Formula, Space group, Case, Theory, Result
monoclinic HfO2, P21/c, "C on O's site next to La on Hf's site, charge 0, spin 1/2, on the O site with 4 Hf at a mean 2.20 Å, about C1 symmetry, nucleus: O with 4 Hf at 2.20 to 2.22 Å, 2.7 Å from the atom with the most spin", DD-PBE0 on HSE06 geometries, isotropic ¹⁷O hyperfine coupling a -5.47 MHz; axial ¹⁷O hyperfine coupling b (A∥ = a + 2b) -2.34 MHz; quadrupole coupling eQVzz/h of ¹⁷O 0.69 MHz; net spin on the atom (in its Voronoi cell) 0.013 electrons
TS of the protolysis Sn(CH3)3F(g) + HF(g) → Sn(CH3)2F2(g) + CH4(g), -, singlet reaction channel, ωB97X-D3(BJ), H-C distance (forming bond) 1.35 Å; H-C Mayer bond order (forming bond) 0.48